First-principles data

Formula; Space group; Case; Functional; Remark; Formation enthalpy [eV]
MgAg8Sn2 intermetallic; P-1; neutral C interstitial (C_i), 33-atom supercell, referenced to the pure elements; DFT (LDA); doubtful: it includes the strain energy of another functional's geometry; 3.5